First-principles data

Crystal & Symmetry & Functional & Result \\
\hline
KRu2P2 & I4/mmm & r²SCAN & K-site Vzz -1.66 ×10²¹ V/m²; asymmetry parameter η of the K EFG tensor 0.00; size of the K NMR quadrupolar coupling CQ 2.42 MHz; highest-frequency K NQR line 1.21 MHz; Ru-site Vzz 7.47 ×10²¹ V/m²; asymmetry parameter η of the Ru EFG tensor 0.00 \\
Na3MoO3N & Pmn21, orthorhombic & GW (G0W0@r2SCAN) & calculated bandgap 6.13 eV \\
C11H15N3O2 & C2/c & r2SCAN+rVV10 & heat of formation -0.17 eV atom⁻¹ \\
Sr2InGa3Al4 & P-4m2, tetragonal & r²SCAN & bulk resistivity times mean free path along the axis where the product is largest 122 ×10⁻¹⁶ Ω m² \\
TlCdBr2F & P21/m, monoclinic & r2SCAN+rVV10 & hole effective mass at 4° from the c axis 0.96 m0; m*h,b 5.0 m0; hole effective mass at 4° from the normal to the bc plane 7.2 m0 \\
Sc2GaGe & P21/m, monoclinic & r²SCAN & Ga-site Vzz -5.88 ×10²¹ V/m²; asymmetry parameter η of the Ga EFG tensor 0.71; size of the Ga NMR quadrupolar coupling CQ 24.3 MHz; highest-frequency Ga NQR line 13.1 MHz; Ge-site Vzz -4.11 ×10²¹ V/m²; asymmetry parameter η of the Ge EFG tensor 0.14 \\
Ba3SrPtBi2 & Immm, orthorhombic & r2SCAN+rVV10 & size of the Bi NMR quadrupolar coupling CQ 228 MHz; highest-frequency Bi NQR line 35.8 MHz \\
AgAsO3 & R-3, rhombohedral & r²SCAN & heat of formation -0.99 eV atom⁻¹ \\
LaBi6O4(PO4)4 & P-1, triclinic & r²SCAN & K0 71 GPa \\
Y2MnGe2 & C2/m, monoclinic & r²SCAN & bulk resistivity times mean free path along the axis where the product is largest 209 ×10⁻¹⁶ Ω m² \\
PuPS4 & P-1 & HSE06 & calculated smallest valence-to-conduction band separation at the same k-point 2.73 eV \\
Sr5TaN5 & Pbcm, orthorhombic & r²SCAN & average volume per atom 19.1 A^3/atom \\
ScRhZn11 & C2/m, monoclinic & r²SCAN & Im ε_inter at ħω = 3 eV 20; Im ε_inter at ħω = 5 eV 6.5 \\
Cs3Pu3SbS8 & R-3m & r2SCAN+rVV10 & Cs-site Vzz -14.3 ×10²¹ V/m²; asymmetry parameter η of the Cs EFG tensor 0.47; size of the Cs NMR quadrupolar coupling CQ 1.19 MHz; highest-frequency Cs NQR line 0.249 MHz; Sb-site Vzz -3.43 ×10²¹ V/m²; asymmetry parameter η of the Sb EFG tensor 0.00 \\
CuSe2O5 & P21/c & HSE06 & calculated smallest valence-to-conduction band separation at the same k-point 3.93 eV \\
KNa2PuBr6 & R3, rhombohedral & r2SCAN+rVV10 & average volume per atom 32.9 A^3/atom \\